DFT results

rev-vdW-DF2 predicts that C2H5 on the Ru(0001) surface at a 2,4-dimethylpentadienyl precoverage of 1.3 nm⁻² (1.59 nm² cell, dmpd: 2,4-dimethylpentadienyl) has a shortest bond from adsorbate C to surface Ru of 2.18 Å, a shortest bond from adsorbate H to surface Ru of 1.91 Å, a longest C-H bond length within the adsorbate of 1.17 Å and a C-C bond length within the adsorbate of 1.54 Å.